hydroxylated α-cristobalite SiO2(101) (single silanols, 4.9 OH/nm²), surface O atom (bonded to Si, and to B of the adsorbate; 0.1 Å below the adsorbate-free surface's top heavy atom; one of 2 alike) beside the adsorbed product of the step O-H* + O-BCl2* → (O)2BCl* + HCl (earlier: BCl3 binds at O-H and loses Cl as HCl), areal coverage of 0.61 per square nanometer by r2SCAN ΔSCF on r2SCAN+rVV10 geometries (remark: its lab check passed, but had no case like this; the product may have lower forms) => core-level O 1s binding energy (from the vacuum level of the adsorbate-free surface, calibrated to one measured line) 538.41 eV, core-level O 1s binding-energy shift (relative to the substrate's own line) 0.44 eV, initial-state part of the O 1s shift (relative to the substrate's own line) 0.31 eV, final-state (screening) part of the O 1s shift (relative to the substrate's own line) 0.13 eV
TaBr5 on Si-terminated TaSi2(10-12) with 13.8 H atoms per nm² preadsorbed, surface cell area 1.53 nm² by r2SCAN+rVV10//rev-vdW-DF2 (remark: the same calculation in rev-vdW-DF2 missed its lab check on clean surfaces; it may split as it lands; an adsorbed state may be short-lived; the clean surface was searched harder than the layer; it binds differently on the clean surface) => change in adsorption energy from the clean surface (positive if weaker) 1.06 eV
As-vacancy defect close to the Al2O3-on-GaAs(001) interface (GaAs termination: Ga), interface 1, upper (001) surface of GaAs, cation-terminated, adjoining Al2O3: site 1.7 Å within GaAs, bonded to 4 Ga by TASK (remark: one site in one model; the defect moves or rebonds away from this site; includes a wider rearrangement of the stack; not converged with the cell's size; the same calculation in HSE06 missed its lab check) => effective correlation energy U (charge -1) 0.29 eV, effective correlation energy U (charge -2) -0.39 eV
one additional F atom incorporated in an amorphous Ta50N32O18 matrix, averaged over the simulated samples by r2SCAN on a learned potential's geometries (remark: a learned potential made the glass; too high, as those sites weren't relaxed in DFT) => median energy of its other sites above the most stable 2.89 eV